DFT results

- rhombohedral Ba3Gd4O9(10-11) surface (R32), top layer O, then BaO, from the bulk band edges: HSE06 electron affinity 0.6 eV
- monoclinic Ag2CdSiSeS3(110) surface (Cm), top layer a half-occupied layer of Cd, then Se, from the bulk band edges: r²SCAN electron affinity 4.1 eV
- cubic ordered Mg0.75Zn0.25O(110) surface (P-43m), top layer MgZnO2, then Mg2O2, from the bulk band edges: r²SCAN electron affinity 3.0 eV
- cubic AlF3 (aluminum fluoride) (Pm-3m), (210) slab, top layer a half-occupied layer of AlF2, then F, from the bulk band edges: HSE06 electron affinity 3.0 eV
- 3R β-copper(I) thiocyanate(10-10) surface, top layer CuSCN, then CuSCN, from the bulk band edges: HSE06 electron affinity 2.2 eV
- Ba3Fe2O6 (I4/mmm), (103) surface, ending in Ba over O, from the bulk band edges: r²SCAN+U electron affinity 1.3 eV
- Sr4Zn3F14 (P-62m), (10-10) surface, ending in F over SrF, from the bulk band edges: r²SCAN electron affinity 2.5 eV
- InGaAs2 (I-42d), (101) surface, ending in half a plane of As over In, from the bulk band edges: r²SCAN+rVV10 electron affinity 4.3 eV